Computed values

| formula | system | theory | remark | result |
|---|---|---|---|---|
| Si vacancy near the interface of SiO2 on Si(001) under 1.5% biaxial compression | 2.1 Å into the Si from interface 1, at a site bonded to 4 Si | TASK | one site in one model; the same calculation in HSE06 missed its lab check | E_t − E_v (+1/0), Si 0.16 eV; E_t − E_v (0/-1), Si 0.25 eV; E_t − E_v (-1/-2), Si 0.74 eV |
| O vacancy near the interface of HfO2 on SiO2 on Si(110) | in the a-HfO2 film, 0.9 Å past its first interface with SiO2 (interface 2 of the stack), site's bonded neighbours: 3 Hf | HSE | one site in one model; a metastable level; a lower structure may be missing; this method missed its lab check | E_t − E_v (+2/+1), Si 0.95 eV; E_CBM(Si) − ε(+2/+1) 0.18 eV; Fermi level above the amorphous SiO2 VBM at which charge states +2 and +1 have equal formation energy 4.66 eV; trap level (+2/+1) below E_C of a-SiO2 2.81 eV; Fermi level above the amorphous HfO2 VBM at which charge states +2 and +1 have equal formation energy 3.78 eV; trap level (+2/+1) below E_C of a-HfO2 1.78 eV |
| H interstitial close to the Si(001)/Si3N4 interface | interface 2, 0.3 Å deep in Si, 1 bonded N neighbours when charged +1, 1 bonded Si when charged -1 | TASK | one site in one model; a metastable level in HSE06; the H stays a proton, with its electrons on the stack's own atoms; the same calculation in HSE06 missed its lab check | E_t − E_v (+1/0), Si 0.65 eV |
| near-interface N vacancy in Si4O5N2/Si(001) | at a depth of 0.4 Å in amorphous Si4O5N2 from interface 1, 3-fold coordinated by Si | TASK | one site in one model; the defect moves or rebonds away from this site; the same calculation in HSE06 missed its lab check | E_t − E_v (+1/0), Si 0.60 eV |
| near-interface O vacancy in HfO2/Si(001) | HfO2 on the top face of Si(001), site bonded to 1 Hf plus 2 Si in the amorphous HfO2, 0.3 Å from interface 1 | TASK | one site in one model; one charge is only metastable; the defect moves or rebonds away from this site; a nearby site is lower; the same calculation in HSE06 missed its lab check | E_t − E_v (+1/0), Si -0.78 eV |